When a free-standing 0.97 nm diameter [2-1-10] nanowire of Re [P63/mmc] (14 atoms per repeat, 300 K, current along the wire) is calculated with r2SCAN (remark: not checked against measurements), the ballistic conductance is 13.1 G₀, the ballistic conductance per unit cross-sectional area is 1.36 ×10¹⁵ S/m², the ballistic conductance per unit area relative to bulk is 1.22 and the fraction of bulk conductivity at the same constant scattering time is 1.11.